Calculated properties

1. lanthanum palladium arsenide LaPdAs in P6₃/mmc, #194: TM density of states within about 0.2 eV of the Fermi energy 0.525 states/eV per atom
2. L12 Ir₃V, -1.5% uniaxial strain along [001]: rSCAN density of states within about 0.2 eV of the Fermi energy 0.478 states/eV per atom, avg. Fermi velocity vF 5.215 10⁵ m/s